First-principles data

Carbon in an interstitial position (C(i)) in β-ZrSi (Cmcm) was studied in PBEsol, where its E_bind (single C interstitial) equals -1.86 eV, its effective volume of one added carbon atom equals 7.2 Å^3 and its net cell magnetic moment change ΔM for one added C atom equals 0.00 μ_B.